Calculated properties

Ca3Zn2Sn3 intermetallic [Cmcm], (0 1 0) slab; r²SCAN; surface energy: 0.5 J/m2